Computed values

## NaAlSiO4 (C2)
DFT-LDA results
remark: doubtful: it includes the strain energy of another functional's geometry
enthalpy of formation: -3.00 eV per atom
experimental value: NaAlSiO4 (nepheline, P63): formation enthalpy -2092.1 kJ/mol, or -3.0976 eV/atom (298.15 K)

## HfTiCN (R3m, rhombohedral)
RPA@r2SCAN results
enthalpy of formation: -1.40 eV per atom

## Al2Cu2AgNi3 (Pmmm, orthorhombic)
AM05 results
remark: doubtful: it includes the strain energy of another functional's geometry
enthalpy of formation: -0.29 eV per atom

## Ga7N5P2 (I-4m2, tetragonal)
DFT (PBEsol) results
enthalpy of formation: -0.38 eV per atom

## NbTaCr2C4 (Imma, orthorhombic), Imma order with 62% unlike pairs
r2SCAN meta-GGA results
remark: not the ground state
enthalpy of formation: -0.32 eV per atom

## KMgCl3 (R-3, rhombohedral)
PET-OMAD-S (machine-learned potential) results
enthalpy of formation: -1.94 eV per atom

## rock-salt YSe (Fm-3m)
SevenNet-l3i5 (machine-learned potential) results
enthalpy of formation: -1.77 eV per atom

## ordered GaP0.6As0.4 (C2, monoclinic)
DFT-LDA results
remark: doubtful: it includes the strain energy of another functional's geometry
enthalpy of formation: -0.36 eV per atom